DFT results

* ordered Sn0.5Ge0.5 [P-6m2, hexagonal]: LDA theoretical bandgap 0.00 eV
* Pt9Al2Ga [P-3m1, trigonal]: mBEEF theoretical bandgap 0.00 eV
* MgIn2ZrN4 [I-42m]: HSE06 theoretical bandgap 2.43 eV
* CaLaNi [I4mm]: BLYP theoretical bandgap 0.00 eV